DFT results

Ba2OS (space group Cmc21) was studied in r²SCAN+rVV10, where its average Bader volume per Ba atom equals 29.5 Å³, its average Bader volume per O atom equals 22.6 Å³ and its average Bader volume per S atom equals 37.2 Å³.
CaTa2O(P4O13)(P2O7) (space group C2/m) was studied in r2SCAN meta-GGA, where its zz component of the Ca electric-field-gradient tensor in its principal axis system equals 1.97 ×10²¹ V/m², its calcium electric field gradient (EFG) asymmetry parameter equals 0.49, its Ca NQCC (absolute value) equals 1.94 MHz and its highest nuclear quadrupole resonance frequency of calcium equals 0.405 MHz.
Within r2SCAN meta-GGA, Y3Rh9Si2Bi3 (space group P-62m) is found to have a real part of the dielectric function at 633 nm of -0.61 and an imaginary relative permittivity (2nk) at 633 nm of 21.
Sc6PtSn2 (space group P-62m) was studied in r2SCAN meta-GGA, where its spontaneous magnetization equals 0.20 T and its spin polarization ratio at the Fermi level equals 59 %.
C2H10O3S (space group P21/c) was studied in r²SCAN+rVV10, where its average Bader volume per C atom equals 11.1 Å³, its average Bader volume per H atom equals 4.4 Å³, its average Bader volume per O atom equals 18.3 Å³ and its average Bader volume per S atom equals 17.6 Å³.
MnO(SO4) (space group Pnma) was studied in r²SCAN+U, where its total magnetic moment per atom equals 0.00 μB per atom.
Sc6NiIr5 (space group Cmmm) was studied in r2SCAN meta-GGA (remark: metallic, and in good metals electrons carry most of the heat), where its K/μ equals 2.50, its longitudinal acoustic velocity equals 4.86 km s⁻¹, its shear-wave speed c_s equals 2.48 km s⁻¹, its v_m equals 2.78 km s⁻¹, its Debye temperature equals 326 K and its κ_min equals 0.85 W m-1 K-1.
Within r2SCAN meta-GGA, AgSbO3 (space group C2/m) is found to have a shortest Sb–O bond length of 1.99 Å and a shortest Ag–O bond length of 2.33 Å.
intermetallic Ca2LaAu3 (space group P4/mmm) was studied in r2SCAN meta-GGA, where its calculated fundamental gap including spin–orbit effects equals 0.00 eV.
Within r2SCAN meta-GGA, vanadium nickel phosphide (V3NiP4) (space group Pm) is found to have an average Bader volume per V atom of 9.4 Å³, an average Bader volume per Ni atom of 10.5 Å³ and an average Bader volume per P atom of 16.8 Å³.
Within r²SCAN+rVV10, MnSbS2Br (space group C2/m) is found to have a DOS effective mass m*_DOS (holes) of 2.0 m_0, a hole effective density of states (Nv) at room temperature of 6.8e+19 cm⁻³ and a VB1–VB2 splitting in the spin channel of the VBM of 0.15 eV.
intermetallic La2Co2Ni15 (space group R-3m) was studied in r2SCAN meta-GGA, where its worst-axis ρ_0λ equals 17.5 ×10⁻¹⁶ Ω m² and its degree of spin polarization of the current equals 54 %.
intermetallic Ti6FePd (space group C2/m) was studied in r2SCAN meta-GGA, where its imaginary part of the interband dielectric function at 3 eV equals 19 and its imaginary part of the interband dielectric function at 5 eV equals 8.7.
Within r2SCAN meta-GGA, barium calcium uranium oxide (Ba2CaUO6) (space group C2/m) is found to have a hole effective mass at 12° from the normal to the bc plane of 2.1 m_0, a hole effective mass along [010] of 3.5 m_0 and a valence-band hole effective mass at an angle of 12° to c of 3.9 m_0.
Within r2SCAN meta-GGA, SrAuGa2Sn (space group Imm2) is found to have a shortest Au–Ga bond length of 2.52 Å, a shortest Ga–Sn bond length of 2.75 Å and a shortest Sr–Ga bond length of 3.41 Å.
intermetallic Y5Mg (space group Cm) was studied in r2SCAN meta-GGA, where its incompressibility equals 40 GPa.
indium neptunium chloride (InNpCl5) (space group C2/c) was studied in r²SCAN+U, where its formation energy relative to the convex hull equals 197 meV/atom and its volumetric mass density equals 3.63 g/cc.
Within r²SCAN+U+rVV10 shifted to the HSE06 gap, potassium thallium vanadium chloride (KTlVCl4) (space group I4mm) is found to have a refractive index perpendicular to the c axis at 589 nm of 1.87 and a n_c(589 nm) of 1.88.
CsRbPaBr6 (space group P-31c) was studied in r²SCAN+rVV10, where its average Bader volume per Cs atom equals 41.8 Å³, its average Bader volume per Rb atom equals 29.3 Å³, its average Bader volume per Pa atom equals 20.7 Å³ and its average Bader volume per Br atom equals 43.0 Å³.
barium copper zinc arsenide (BaCu2Zn2As3) (space group Cmcm) was studied in r2SCAN meta-GGA, where its worst-axis ρ_0λ equals 53.5 ×10⁻¹⁶ Ω m².
silver indium selenide (Ag2InSe3) (space group Fdd2) was studied in r²SCAN+rVV10, where its shortest Ag–Se bond length equals 2.56 Å and its shortest In–Se bond length equals 2.58 Å.
Within r2SCAN meta-GGA, intermetallic Mg2In9Bi (space group P4/mmm) is found to have a DOS(E_F) of 0.40 per eV per atom.
Within r²SCAN+rVV10, C18H16BrNO4 (space group P21) is found to have a formation energy relative to the convex hull of 239 meV/atom, a cohesive energy of 5.05 eV atom⁻¹ and a volumetric mass density of 1.62 g/cc.
Within r2SCAN meta-GGA, VSiSb (space group P4/nmm) is found to have an elastic modulus c11 of 274 GPa, an elastic modulus c12 of 84.4 GPa, an elastic modulus c13 of 66.7 GPa, an elastic modulus c33 of 255 GPa, an elastic modulus c44 of 122 GPa and an elastic modulus c66 of 138 GPa.